| Compound | System | Method | Remark | Adsorption energy before reaction (negative if bound) [eV] | Reaction energy (from the separated reactants to the separated products) [eV] |
|---|---|---|---|---|---|
| β-Si3N4(0001) with 6.0 × 10¹⁴ OH/cm² and 6.0 × 10¹⁴ NH/cm² | etch step (*N)2(*NH)Si(OH) + HF(g) → (*N)2(*NH)SiF + H2O(g) (HF replacing OH), 1.50 nm² surface cell | rev-vdW-DF2//r2SCAN+rVV10 | not checked against measurements; the surface is metastable, as it has a lower form | -0.54 | -0.28 |